Simulation summary

Re on W's site in amorphous W36Si14N50, mean over sites by RPBE on r2SCAN geometries (remark: not checked against measurements; a learned potential made the glass; some hops don't start from their lowest state; the electronic state varies in some hops; sites were chosen for an easy hop of the host's atom) → Q − Q_self for the vacancy hop, with W as the self-diffusing atom (barrier difference less binding) 0.41 eV